Simulation summary

We ran DFT (r2SCAN) on helium at an interstitial site in Pd₂Si (P6̄2m) (ground-state configuration, 9 Pd and 2 Si around He, matrix Si forced out of lattice positions) and found that its d_min(He-Pd) is 2.42 Å, its d_min(He-Si) is 2.52 Å and its d(He–V_Si) with the vacancy at the nearest ideal Si site is 1.75 Å.